DFT results

| Compound | Symmetry | System | Functional | Remark | Result |
|---|---|---|---|---|---|
| intermetallic Co2Pt2Cu3 | #160 | - | DFT (PBEsol) | - | N(E) within ~0.4 eV of EF 0.871 states/eV per atom; spin polarisation in the vicinity of the Fermi level -56.91 %; maximum site-projected spin moment 1.755 μB |
| titanium zinc nitride (Ti2ZnN) | #194 | point defect Pb_Ti, 1 in 16 | DFT (PBEsol) | - | N(E) within ~0.4 eV of EF 0.503 states/eV per atom |
| Y5InGa2 | Fmmm | - | r²SCAN+SOC | - | N(E) within ~0.4 eV of EF 0.833 states/eV per atom |
| tantalum niobium molybdenum sulfide (Ta2NbMoS8) | #25 | point defect V_S^{×} (next to 1 Nb and 2 Ta), 24-atom cell | rVV10 | - | N(E) within ~0.4 eV of EF 0.446 states/eV per atom |
| Ca4Co3NiO4 | Fmmm | - | DFT (PBEsol) | - | N(E) within ~0.4 eV of EF 0.487 states/eV per atom; spin polarisation in the vicinity of the Fermi level -80.35 %; maximum site-projected spin moment 1.054 μB; enthalpy of mixing ΔH_mix from the P42/mmc end members CaNiO and CaCoO 10.10 meV/atom |
| copper tin antimonide (Cu4SnSb) | #216 | point defect Mg_Sn, 1 in 4 | WC | - | N(E) within ~0.4 eV of EF 0.318 states/eV per atom |
| GaNb4C2P | #187 | point defect V_P^{×}, 32-atom cell | DFT (r2SCAN) | - | N(E) within ~0.4 eV of EF 0.408 states/eV per atom |
| LaIrSbO6 | P312 | N substituting for O, 1 in 18 | DFT (r2SCAN) | - | N(E) within ~0.4 eV of EF 0.242 states/eV per atom; spin polarisation in the vicinity of the Fermi level -42.65 %; total magnetic moment per cell 2 μB; maximum site-projected spin moment 0.518 μB |
| TiV3C2P2 | P3m1 | - | SOGGA11 | doubtful: the average over energy may be far from the value at the Fermi level itself, and can even change the other way | N(E) within ~0.4 eV of EF 0.412 states/eV per atom |
| Mn2FePd3Ni6 | Amm2 | - | DFT (PBEsol) | - | N(E) within ~0.4 eV of EF 0.901 states/eV per atom; spin polarisation in the vicinity of the Fermi level -11.00 %; maximum site-projected spin moment 3.521 μB |
| AlB2-type YB2 | P6/mmm | O substituting for B, 1 in 16 | SCAN | - | N(E) within ~0.4 eV of EF 0.259 states/eV per atom |
| niobium platinum silicide (NbPtSi) | #62 | - | DFT (r2SCAN) | - | N(E) within ~0.4 eV of EF 0.524 states/eV per atom |
| strontium molybdenum carbide (SrMo17C18) | #160 | - | LAK | - | N(E) within ~0.4 eV of EF 0.364 states/eV per atom |
| lead cadmium tin telluride (Pb2CdSnTe4) | #99 | point defect Sn_Pb^{×} (site 2 of 2), 32-atom cell | hybrid DFT (HSE06) | - | N(E) within ~0.4 eV of EF 0.066 states/eV per atom |
| V7WMo4Pd4 | I4mm | - | hybrid DFT (HSE06) | doubtful: the average over energy may be far from the value at the Fermi level itself, and can even change the other way | N(E) within ~0.4 eV of EF 0.456 states/eV per atom |
| titanium tungsten aluminum carbide (Ti4WAl2C3) | #160 | point defect W_Al^{×} (next to 6 Al and 6 Ti), 40-atom cell | optPBE-vdW | - | N(E) within ~0.4 eV of EF 0.450 states/eV per atom |
| hafnium titanium nitride (Hf3Ti4N7) | #166 | point defect C_N (site 1 of 4), 4.76% C | DFT (r2SCAN) | - | N(E) within ~0.4 eV of EF 0.352 states/eV per atom |
| intermetallic Ti2V3Fe | #166 | - | DFT (r2SCAN) | - | N(E) within ~0.4 eV of EF 1.025 states/eV per atom |
| intermetallic ZrNi4Cu | #216 | point defect V_Ni^{×}, 24-atom cell | r²SCAN+rVV10 | - | N(E) within ~0.4 eV of EF 0.724 states/eV per atom |
| intermetallic Zr2Ta3Ir | #194 | - | TASK | - | N(E) within ~0.4 eV of EF 0.570 states/eV per atom |
| potassium hexachloroniobate(IV) | #128 | - | BEEF-vdW | - | N(E) within ~0.4 eV of EF 0.825 states/eV per atom |
| intermetallic Pd2In3 | #164 | point defect Fe_Pd, 1 in 12 | optB88-vdW | doubtful | N(E) within ~0.4 eV of EF 0.388 states/eV per atom |
| CrB-type AlZr | #63 | point defect Na_Zr, 1 in 12 | SG4 | - | N(E) within ~0.4 eV of EF 0.760 states/eV per atom |
| Sc3Ni7B2 | C2/m | neutral Ni vacancy (12-fold site), 36-atom cell | DFT (r2SCAN) | - | N(E) within ~0.4 eV of EF 0.551 states/eV per atom |